{"formula": "Sc3InN4", "sg": "No. 65", "xc": "SevenNet-0 (machine-learned potential)", "total energy minus that of the C2/m configuration in which 42% of pairs are unlike [meV/atom]": 5.381}